Computed values

| formula | symmetry | case | theory | result | measured |
|---|---|---|---|---|---|
| SiSe2 | I-42d | - | QSGW with the vertex | band gap by QSGW with the vertex 4.09 eV; least direct gap by QSGW with the vertex 4.21 eV | SiSe2 (phase not stated): band gap = 2.4 eV |
| AgPb2Nb3O10 | P3m1, trigonal | - | r2SCAN meta-GGA | density 7.16 g/cm³; cohesive energy 5.80 eV/atom | - |
| Sc2NbN3 | I4/mmm | slab: large | RPBE | adsorption energy of O by RPBE 0.20 eV | - |
| CuVO3 | C2/m | - | r2SCAN+U | volume 12 Å³ per atom | - |